[r²SCAN with hybrid band edges] a-Al0.9Pr0.1O1.5/GaN (remark: a learned potential made the glass; 4f levels left out): valence-band offset ΔEv (hole barrier) = 1.192 eV
[r²SCAN with HSE06 band edges] crystalline Hf3WN4 on amorphous ZrO2 (remark: a learned potential made the glass; doubtful): Schottky barrier height for holes = 3.581 eV
[r²SCAN with HSE06 band edges] crystalline TiAlN2 deposited on a-ZrO2, with 2 O/nm² at the interface (remark: a learned potential made the glass; doubtful): Schottky barrier height for holes = 4.082 eV
[r²SCAN with HSE06 band edges] Ag3Ru deposited on a-Al2O3 (remark: a learned potential made the glass; doubtful): Schottky barrier height for holes = 4.168 eV
[r²SCAN with HSE06 band edges] AlSn deposited on a-SiO2 (remark: a learned potential made the glass; doubtful): Schottky barrier height for holes = 5.001 eV
[r²SCAN with HSE06 band edges] Hf3W deposited on a-Al2O3 (remark: a learned potential made the glass; doubtful): Schottky barrier height for holes = 4.824 eV
[r²SCAN with HSE06 band edges] Hf3Ta deposited on a-HfO2 (remark: a learned potential made the glass; doubtful): Schottky barrier height for holes = 4.345 eV
[r²SCAN with HSE06 band edges] crystalline Os3Rh deposited on a-HfSiO4, with 2 O/nm² at the interface (remark: a learned potential made the glass; doubtful): Schottky barrier height for holes = 3.608 eV
[r²SCAN with HSE06 band edges] largely disordered Sr3Mo deposited on a-HfSiO4, with 7 O/nm² at the interface (remark: a learned potential made the glass; doubtful): Schottky barrier height for holes = 5.234 eV
[r²SCAN with HSE06 band edges] crystalline Ti3MoC4 on amorphous Al2O3 (remark: a learned potential made the glass; doubtful): Schottky barrier height for holes = 3.721 eV
[r²SCAN with hybrid band edges] amorphous Nd0.7Y0.3O1.5 on 4H-SiC (remark: a learned potential made the glass; 4f levels left out): valence-band offset ΔEv (hole barrier) = 2.034 eV
[r²SCAN with hybrid band edges] a-Sc0.7Al0.3O1.29N0.14/GaN (remark: a learned potential made the glass): valence-band offset ΔEv (hole barrier) = 0.401 eV